Simulation summary

compound	symmetry	theory	mean atomic volume [Å³ per atom]
CsMnO(TeO3)	C2/m	PBE+U	20
ThHfO<sub>4</sub>	I4<sub>1</sub>/amd, tetragonal	r2SCAN meta-GGA	16
CdAl<sub>2</sub>Te<sub>4</sub>	I-42m, tetragonal	HSEsol	31
triclinic LiCuFe₂F₈	P-1	r2SCAN+U	11